4H-SiC (P6_3mc), Zn atom occupying a Si lattice site (Zn_Si), on the hexagonal site of Si, net spin 2 μB at charge 0 and 1 μB at charge -1, in a metastable form at charge 0 and -1; r²SCAN (remark: the spin is unsure; this method missed its lab check); transition level above valence band (0/-1) 0.48 eV; transition level below conduction band (0/-1) 2.12 eV
alpha-Al2O3 (R-3c), Hf-Y pair (Hf_Al–Y_Al), in its lowest form at each charge; r²SCAN (remark: its two charges lie on unlike sites or axes; not checked against measurements); transition level above valence band (0/-1) 6.67 eV; pressure coefficient of the transition level's height above the valence band (0/-1) 22 meV/GPa; pressure coefficient of the transition level's depth below the conduction band (0/-1) 28 meV/GPa
MgZnSe2 (P-4m2), interstitial Co, an ordered alloy; r²SCAN+rVV10 with HSE06 band edges (remark: a lower state may be missing; less sure for a partly filled d or f shell; the host's gap may be too narrow); transition level above valence band (+2/+1) 0.90 eV; transition level below conduction band (+2/+1) 2.04 eV; transition level above valence band (+1/0) 2.69 eV; transition level below conduction band (+1/0) 0.25 eV
Si, Fe on a lattice site (Fe_Si); HSE (remark: less sure for a partly filled d or f shell; this method missed its lab check); transition level above valence band (+1/0) 0.14 eV; transition level below conduction band (+1/0) 1.00 eV [expt.: Si (Fd-3m): defect level above the valence band = 0.39 eV (for Fe, donor), defect level below the conduction band = 0.75 eV (for Fe, donor, optical absorption or photoconductivity)]
rock-salt PbS, N interstitial defect (N_i); HSE (remark: a lower state may be missing; spin-orbit coupling matters here, and is left out; a charge may not be stable; a less sure level; this method missed its lab check); transition level above valence band (+1/0) 0.02 eV; transition level below conduction band (+1/0) 0.79 eV; transition level above valence band (0/-1) 0.12 eV; transition level below conduction band (0/-1) 0.69 eV
added Ir atom in a-Na2Si2O5, mean over cells' lowest sites; DD-PBE0 on r²SCAN geometries (remark: not checked against measurements; a learned potential made the glass; an electronic state is unsure); transition level above valence band (+3/+2) 2.78 eV; transition level above valence band (+2/+1) 4.71 eV
ordered Mg0.75Cd0.25Te (P-43m), Au interstitial defect (Au_i), an ordered alloy; r²SCAN+rVV10 with HSE06 band edges (remark: a lower state may be missing; spin-orbit coupling matters here, and is left out; less sure for a partly filled d or f shell; the host's gap may be too narrow); transition level above valence band (+1/-1) 1.97 eV; transition level below conduction band (+1/-1) 0.78 eV
an extra In atom in amorphous HfO2, mean over cells' lowest sites; DD-PBE0 on r²SCAN geometries (remark: not checked against measurements; a learned potential made the glass); transition level above valence band (+3/+1) 3.52 eV
InAl3P4 (P-43m), C on P's site, an ordered alloy; DD-RSH-CAM + a hydrogenic model with r²SCAN's band mass (remark: this method missed its lab check); transition level above valence band (0/-1) 0.14 eV; transition level below conduction band (0/-1) 2.41 eV
baddeleyite-type HfO2, Ba-N pair (Ba_Hf–N_O), in its lowest form at each charge; DD-r²SCAN (remark: not checked against measurements); transition level above valence band (+2/-1) 2.41 eV; pressure coefficient of the transition level's height above the valence band (+2/-1) 10 meV/GPa; pressure coefficient of the transition level's depth below the conduction band (+2/-1) -2 meV/GPa
zinc-blende GaAs (F-43m), O on As's site next to a vacancy of Ga, net spin 1 μB at charge -1 and 0 μB at charge -2; HSE; transition level above valence band (-1/-2) 0.49 eV; transition level below conduction band (-1/-2) 0.86 eV
molybdenite (MoS2) (P6_3/mmc), C atom occupying a Mo lattice site (C_Mo); DD-RSH-CAM (remark: a charge may not be stable); transition level above valence band (-1/-2) 1.14 eV; transition level below conduction band (-1/-2) 0.23 eV